formula; space group; case; theory; result
monoclinic Bi3 S3 Se1(001) slab; #11; terminated by Bi over 2 S; r2SCAN+rVV10; outer atoms move out from slab middle (Bi) -0.01 Å
BaSm₂PtO₅; P4/mbm; samarium-on-platinum antisite; r2SCAN with HSE06 band edges; "zero phonon line (hole capture at charge 0) 2.70 eV; relaxation energy (hole capture at charge 0) 1.40 eV; mean phonon energy (hole capture at charge 0) 55 meV; lower bound on the Huang Rhys factor (hole capture at charge 0) 25.5; classical barrier to nonradiative capture (hole capture at charge 0) 0.30 eV; emission peak if radiative (hole capture at charge 0) 1.30 eV"
diamond cubic Si; -; Te-vacancy complex (TeSi–VSi); HSE06; "transition level above valence band (+1/0) 0.51 eV; transition level below conduction band (+1/0) 0.64 eV; transition level above valence band (0/-1) 0.94 eV; transition level below conduction band (0/-1) 0.20 eV; transition level above valence band (-1/-2) 1.05 eV; transition level below conduction band (-1/-2) 0.09 eV"
hexagonal Ag1 Ca1 P1(10-10) slab; #189; terminated by a half layer of Ag1 Ca1 P1 over Ag; r2SCAN; work function 3.30 eV